DFT results

r2SCAN run on NbTi3O8 (Cmmm, orthorhombic), neutral O vacancy defect (Vac_O) (site 2 of 3), periodic cell with 24 atoms (remark: doubtful: the average over energy may be far from the value at the Fermi level itself, and can even change the other way) finished: DOS within ~0.4 eV of E_F = 0.482 states/eV per atom
PBE run on TiNbRu2 (P4/mmm) finished: DOS within ~0.2 eV of E_F = 0.797 states/eV per atom, average band velocity magnitude at E_F = 3.377 10⁵ m/s, arithmetic mean of the Voigt and Reuss shear moduli = 85.25 GPa, aggregate Young's modulus Y (VRH) = 227.2 GPa, elastic modulus C11 = 354.2 GPa, elastic modulus C12 = 147.0 GPa
PET-OMat-S (machine-learned potential) run on Li3Mg2 (C2/m), (110) surface, 9.1 Å film finished: E_surf = 0.59 J/m²
LAK run on Ta2O5 (Cmmm, orthorhombic), (010) surface plane, film thickness 6.5 Å finished: IP = 5.90 eV
PBE run on SnGe (F-43m, cubic) finished: average volume per atom = 30.3 A^3/atom
PET-MAD-S 1.6 (machine-learned potential) run on NbWMo2Te8 (P-6m2) (remark: doubtful: it includes the strain energy of another functional's geometry) finished: ΔH_mix relative to WMoTe4 (P-6m2) and NbMoTe4 (P-6m2) = 1.114 meV atom⁻¹
PBE+D3 run on Ga2TeSe (R3m, rhombohedral), freestanding sheet, 1L (remark: doubtful) finished: IP = 5.41 eV
r2SCAN+rVV10 run on SnO (Pnma, orthorhombic), freestanding sheet, 4-layer slab finished: IP = 5.29 eV [measured: SnO (P4/nmm): ionisation energy = 4.65 eV (film, p-type, measured in air, photoelectron spectroscopy in air)]
PBEsol run on Hg2Zn3S5 (R3m, rhombohedral), (11-20) surface plane, film thickness 5.9 Å finished: theoretical lowest direct bandgap = 1.704 eV
SevenNet-0 (machine-learned potential) run on RbNaH2O2 (Pm, monoclinic) finished: average volume per atom = 17.2 A^3/atom
PBEsol run on MoSi2, (001) slab, thickness of about 8 Å, with substitution of the outermost Si by Ge (remark: doubtful) finished: DOS within ~0.2 eV of E_F = 0.586 states/eV per atom
PBEsol run on tetragonal γ-LiAlO2, (001) surface plane, film thickness 6.3 Å finished: E_vac − E_CBM = 2.52 eV
PBEsol+D3(BJ) run on KBi2 (I41/amd, tetragonal), Sr incorporated on the K sublattice (Sr_K), 25% Sr doping, +3.6% biaxial strain in the (001) plane (remark: doubtful) finished: DOS within ~0.4 eV of E_F = 0.405 states/eV per atom
PBE run on TiAlO3 (R-3, rhombohedral), Zr incorporated on the Ti sublattice (Zr_Ti), 1 out of 8 finished: DOS within ~0.4 eV of E_F = 0.240 states/eV per atom, spin polarization near the Fermi level = 75.39 %, net magnetic moment of the simulation cell (spin only) = 8 μB, highest spin moment of any atom = 0.775 μB
PET-OMAD-S (machine-learned potential) run on W3MoTe4Se4 (Pm, monoclinic) (remark: doubtful: it includes the strain energy of another functional's geometry) finished: ΔE_f = -0.32 eV per atom
PBE run on TiTaSi2 (R-3m, rhombohedral), neutral Si vacancy defect (Vac_Si), periodic cell with 28 atoms finished: average nearest-neighbor outward relaxation at the defect site = 0.034 Å, maximum displacement of a host atom from its unrelaxed position = 0.043 Å